Q: What does RPBE//r²SCAN+rVV10 give for the reaction Hf* + pyridine(g) → Hf(py)* (py = pyridine) at a top Hf atom (originally bonded to already come out onto the surface, 6.3 Å from its site, and has 6 F) on fluorinated (-111) facet of m-HfO2 carrying 18.3 F per square nanometre (rebuilt surface, 1.31 nm² simulation cell) (remark: not checked against measurements; the surface has many rebuilt forms, and lower ones may exist; the surface is metastable, as it has a lower form)?
A: The reaction energy of the ligand's uptake is 0.20 eV.